r2SCAN+rVV10 predicts that Ba2La3Te6 in C2/m has an elastic stiffness C11 of 60.6 GPa, an elastic stiffness C12 of 17.8 GPa, an elastic stiffness C13 of 25.3 GPa, an elastic stiffness C22 of 60.3 GPa, an elastic stiffness C23 of 25.2 GPa and an elastic stiffness C33 of 50.5 GPa.
r2SCAN+rVV10 predicts that C4H18CaCl2O8 in C2/c has an elastic stiffness C11 of 34.3 GPa, an elastic stiffness C12 of 18.5 GPa, an elastic stiffness C13 of 14.7 GPa, an elastic stiffness C22 of 34.6 GPa, an elastic stiffness C23 of 16.4 GPa and an elastic stiffness C33 of 49.2 GPa.
r2SCAN meta-GGA gives La2MnVS6 in P21/c an elastic stiffness C44 of 50.1 GPa, an elastic stiffness C55 of 37.3 GPa, an elastic stiffness C66 of 16.3 GPa, an elastic stiffness C15 of -1.6 GPa, an elastic stiffness C25 of 0.3 GPa and an elastic stiffness C35 of -3.6 GPa.
r2SCAN meta-GGA predicts that Rb7NaZn2O6 in P-1 has an elastic stiffness C11 of 50.6 GPa, an elastic stiffness C12 of 26.7 GPa, an elastic stiffness C13 of 24.3 GPa, an elastic stiffness C22 of 42.2 GPa, an elastic stiffness C23 of 20.3 GPa and an elastic stiffness C33 of 50.8 GPa.